First-principles data

Crystal & System & Theory & Remark & Result \\
\hline
α-cristobalite SiO$_2$(101) with a single-silanol surface concentration of 4.9 × 10¹⁴ cm⁻² & reaction O-Al(NMe2)2* + H2O → O-Al(NMe2)(OH)* + HNMe2 (co-reactant's ligand exchange; following O-H* + Al(NMe2)3 → O-Al(NMe2)2* + HNMe2; the grafted Al is bonded to one O and one OH of the surface), cell area 1.63 nm² & RPBE//r²SCAN+rVV10 & r2SCAN+rVV10 missed its lab check on barriers; a barrierless path may exist & activation barrier (from the adsorbed state) 0.03 eV; transition-state energy (relative to the separated reactants) -0.39 eV; reverse barrier (from the adsorbed products) 1.22 eV \\
Si(100)-(2×1):H with one H on each dimer atom & etch step (*Si)2(*SiH)SiH + H2O(g) + H2O(g) → (*Si)2SiH(OH) + *SiH2 + H2O(g) (H2O breaking the Si-Si dimer bond, with a second H2O as the proton's relay), 1.18 nm² supercell & RPBE//r²SCAN+rVV10 & r2SCAN+rVV10 missed its lab check on barriers & activation barrier (from the adsorbed state) 1.27 eV; overall barrier (largest rise from any state to a later one, desorption included) 1.41 eV \\